When a substitutional Cl impurity at the Se site (Cl(Se)) (next to 3 Mg and 3 Sc) in MgScSe2 (P-3m1) (substitution level 1/18) is calculated with PBEsol, the energy of substitution is 0.86 eV.

When a substitutional Ga impurity at the Pt site (Ga(Pt)) (next to 4 Mo and 8 W) in W3Mo3Pt2 (P4mm) (substitution level 1/8) is calculated with r²SCAN+SOC, the energy of substitution is 0.39 eV.

When a substitutional Te impurity at the Sb site (Te(Sb)) in CdGaSbSe (R3m) (substitution level 1/13) is calculated with HSE06 (remark: doubtful), the energy of substitution is 0.30 eV.

We ran MACE-MPA-0 (machine-learned potential) on a substitutional Fe impurity at the Pt site (Fe(Pt)) in PtNiAl2 (I-4m2) (substitution level 1/9) and found that its energy of substitution is 1.58 eV.